Simulation summary

When an O atom (bonded to 4 Ga; 3.27 Å from the defect) at an O vacancy (charge 0; the missing O was bonded to 3 Ga; nearest metals Ga at 1.6 Å, Ga at 1.7 Å, Ga at 2.3 Å, Ga at 3.2 Å and Ga at 3.3 Å) in amorphous Ga-Zn-O with Ga:Zn = 5:1 is calculated with HSE06 on r²SCAN geometries (remark: such values missed their lab check; a learned potential made the glass; includes a lasting rearrangement of the glass), the quadrupole coupling C_Q of ¹⁷O is -2.68 MHz.
When the second transition state in the aqueous cleavage of the Ge-Ge bond of Ge(GeH3)(OH)2-GeH3 (a cluster model of germanium) by F⁻ (no further explicit waters, etchant at 1 mol/L, associative path; at this point: Ge-Ge breaks) is calculated with B3LYP-D4/C-PCM, the Ge-Ge distance (bond to the leaving group) is 3.507 Å and the magnitude of the imaginary frequency is 58 cm-1.
When a neutral Sb atom on Si's site in clean Si(001)-2×1, strained by −3.0% in its plane (2.22 nm² cell) is calculated with r²SCAN+rVV10 (remark: this method missed its lab check; may include the trapping of the dopant's carrier), the segregation energy from the ninth atomic layer to the sixth atomic layer (negative if favourable) is -0.12 eV.
We ran PBEsol on HSE06 geometries on an O interstitial neighboring a Ga substitutional on Al in alpha-aluminum oxide (charge -1, spin 1/2, about C1 symmetry, nucleus: O with 4 Al at 1.83 to 1.99 Å, 2.18 Å from the atom with the most spin) (remark: this charge is never the stable one) and found that its isotropic ¹⁷O hyperfine coupling a is -27.4 MHz, its axial ¹⁷O hyperfine coupling b (A∥ = a + 2b) is -8.32 MHz, its quadrupole coupling eQVzz/h of ¹⁷O is 1.86 MHz and its net spin on the atom (in its Voronoi cell) is 0.048 electrons.